DFT results

1. Cu₂InSe₃ [No. 9]: r2SCAN 3d orbital population per Cu atom (occupied states) 9.7, DOS-weighted average of E − E_F over occupied Cu 3d states -2.17 eV, 5s orbital population per In atom (occupied states) 1.1, DOS-weighted average of E − E_F over occupied In 5s states -6.27 eV, 5p orbital population per In atom (occupied states) 1.6, 4p orbital population per Se atom (occupied states) 4.7
2. CoNiAs₄ [No. 10]: r2SCAN 4p orbital population per As atom (occupied states) 3.4, DOS-weighted average of E − E_F over occupied As 4p states -3.67 eV
3. Cd₂CP₂O₆Cl₂·5H₂O [No. 2]: r2SCAN+rVV10 3p orbital population per P atom (occupied states) 1.3, DOS-weighted average of E − E_VBM over occupied P 3p states -5.03 eV, 2p orbital population per O atom (occupied states) 5.1, DOS-weighted average of E − E_VBM over occupied O 2p states -3.03 eV, 3p orbital population per Cl atom (occupied states) 5.1, DOS-weighted average of E − E_VBM over occupied Cl 3p states -2.53 eV
4. CaHfIr₂Al [No. 119]: r2SCAN 5d orbital population per Hf atom (occupied states) 3.0, DOS-weighted average of E − E_F over occupied Hf 5d states -2.86 eV, 5d orbital population per Ir atom (occupied states) 8.2, DOS-weighted average of E − E_F over occupied Ir 5d states -2.92 eV, 3p orbital population per Al atom (occupied states) 2.2, DOS-weighted average of E − E_F over occupied Al 3p states -3.46 eV
5. C₁₂H₁₉NO₄ [No. 4]: r2SCAN+rVV10 2p orbital population per C atom (occupied states) 2.8, DOS-weighted average of E − E_VBM over occupied C 2p states -4.45 eV, 1s orbital population per H atom (occupied states) 0.6, DOS-weighted average of E − E_VBM over occupied H 1s states -5.21 eV, 2p orbital population per O atom (occupied states) 4.7, DOS-weighted average of E − E_VBM over occupied O 2p states -2.89 eV
6. alpha-SrGe(PO₄)₂: r2SCAN 2p orbital population per O atom (occupied states) 5.1, DOS-weighted average of E − E_VBM over occupied O 2p states -2.81 eV
7. Y₄AgSeS₂ [No. 10]: r2SCAN 3p orbital population per S atom (occupied states) 4.6, DOS-weighted average of E − E_F over occupied S 3p states -5.33 eV
8. Sr₂Rh₃Ga [No. 166]: r2SCAN 4d orbital population per Rh atom (occupied states) 8.6, DOS-weighted average of E − E_F over occupied Rh 4d states -1.84 eV, 4s orbital population per Ga atom (occupied states) 1.3, DOS-weighted average of E − E_F over occupied Ga 4s states -6.76 eV, 4p orbital population per Ga atom (occupied states) 2.4, DOS-weighted average of E − E_F over occupied Ga 4p states -2.59 eV
9. HfZrTiNi₂Pd₂As₄ [No. 6]: r2SCAN 3d orbital population per Ni atom (occupied states) 8.9, DOS-weighted average of E − E_F over occupied Ni 3d states -2.42 eV, 4d orbital population per Pd atom (occupied states) 9.2, DOS-weighted average of E − E_F over occupied Pd 4d states -3.76 eV, 4s orbital population per As atom (occupied states) 1.5, DOS-weighted average of E − E_F over occupied As 4s states -12.26 eV
10. KSc₅S₈ [No. 12]: r2SCAN 3p orbital population per K atom (occupied states) 6.0, DOS-weighted average of E − E_VBM over occupied K 3p states -13.51 eV, 3d orbital population per Sc atom (occupied states) 1.6, 3p orbital population per S atom (occupied states) 4.8, DOS-weighted average of E − E_VBM over occupied S 3p states -2.00 eV
11. Ba₂Cu₄InGe₃ [No. 115]: r2SCAN 5p orbital population per In atom (occupied states) 2.4, DOS-weighted average of E − E_F over occupied In 5p states -2.90 eV, 4s orbital population per Ge atom (occupied states) 1.6, DOS-weighted average of E − E_F over occupied Ge 4s states -8.22 eV, 4p orbital population per Ge atom (occupied states) 3.5, DOS-weighted average of E − E_F over occupied Ge 4p states -2.39 eV
12. SrEuBr₂F₂ [No. 99]: r2SCAN+rVV10 5d orbital population per Eu atom (occupied states) 0.8, DOS-weighted average of E − E_VBM over occupied Eu 5d states -6.45 eV, 4f orbital population per Eu atom (occupied states) 7.0, DOS-weighted average of E − E_VBM over occupied Eu 4f states -0.10 eV, 4p orbital population per Br atom (occupied states) 5.5, DOS-weighted average of E − E_VBM over occupied Br 4p states -5.12 eV